First-principles data

crystal & symmetry & system & method & remark & indium-115 isotropic HFC constant [MHz] & ¹¹⁵In dipolar hyperfine coupling T (A∥ = A_iso + 2T) [MHz] \\
\hline
c-In2O3 & - & fluorine at an interstitial site, charge 0, spin 1/2, about C1 symmetry, nucleus: In with 6 O at 2.11 to 2.24 Å, 4.64 Å from the atom with the most spin & HSE & the isotropic part lacks core polarization & -20.4 & 1.22 \\
InGaZnO4 & P2/m & complex of a substitutional silicon impurity at the gallium site and a substitutional lithium impurity at the zinc site, Ga and Zn ordered in rows, charge +1, spin 1/2, about C1 symmetry, nucleus: In with 6 O at 2.15 to 2.25 Å, 3.11 Å from the atom with the most spin & PBEsol on HSE06 geometries & the isotropic part lacks core polarization & -16.1 & 0.01 \\